crystal & symmetry & case & functional & remark & result \\
\hline
La2BiO2 & I4/mmm & - & DFT-r2SCAN & doubtful: it includes the strain energy of another functional's geometry & ΔHf -3.0 eV atom⁻¹ \\
Mo2N5Nb2Ti & No. 156 & neutral vacancy on the Nb sublattice (site 1 of 2), 40-atom cell, from the pure elements & DFT-r2SCAN & doubtful: it includes the strain energy of another functional's geometry & E_f 3.0 eV \\